Computed values

crystal	system	method	remark	core-level O 1s binding-energy shift (relative to O bonded to Mo in gaseous MoO2Cl2) [eV]
4H-SiC(0001), with one H on each top Si atom	O atom (in ClMoO2; bonded to Mo; one of 2 alike) of the adsorbed product of the step Si-H* + MoO2Cl2 → Si-MoO2Cl* + HCl, coverage 1.02 per nm²	HSE06 ΔSCF on r2SCAN+rVV10 geometries	not checked against measurements; the product may have lower forms; less sure, as electrons probably drifted into a level that the hole pulls down	-2.18